DFT results

At the DD-PBE0 on HSE06 geometries level, an Ag–H defect pair (Ag_Zn–H_i) in B4 ZnO (charge +1, spin 1/2, about Cs symmetry, nucleus: Ag with 3 O at 2.02 to 2.17 Å and 1 H at 2.05 Å, part of the defect and with the most spin) (remark: transition-metal guests' couplings missed their lab check; sensitive to the k-mesh; the orbital term is left out, and may be large) shows an isotropic hyperfine coupling constant of ¹⁰⁷Ag of 9.61 MHz and a b(¹⁰⁷Ag) (A∥ = a + 2b) of 25.1 MHz.